Computed values

HfO$_2$ + 6.25 at.% Gd (cation basis), orthorhombic Pbca, antipolar, with 1.56% of O sites empty to balance the dopant charge, on a (001) polar-phase template at 0% epitaxial strain, in its own energetically favored orientation, one Hf$_{30}$Gd$_2$O$_{63}$ quasirandom configuration by r2SCAN (remark: not checked against measurements) -> pseudocubic lattice parameter, shortest axis 5.049 Å, length of the middle pseudocubic axis 5.083 Å, longest cell edge in the pseudocubic setting 5.267 Å
the reaction CH3OH* → CH3* + OH* on Ru(10-15) precovered with 1.8 PhEt per nm², 1.69 nm² cell, PhEt: ethylbenzene by harmonic transition-state theory on RPBE//rev-vdW-DF2 (remark: only an estimate, as no saddle converged; the reactant is unbound in this method, so this means little) -> lg(k$_{fwd}$/s⁻¹) at 200 °C -0.6, lg(k$_{fwd}$/s⁻¹) at 300 °C 1.8, lg(k$_{fwd}$/s⁻¹) at 400 °C 3.5